Computed values

hexagonal perovskite Ru2CaBa3O9, neutral nickel in an interstitial position, calculated in a cell of 30 atoms
functional: PBEsol+DMFT
remark: not the ground state
largest long-lived d-shell local moment in the paramagnetic state: 1.781 μB
maximum short-time (τ = 0) d-shell moment: 2.237 μB